DFT results

We ran optB88-vdW on Hf₂CN (space group P2/m, no. 10) (remark: doubtful: it includes the strain energy of another functional's geometry) and found that its formation enthalpy is -1.72 eV atom⁻¹.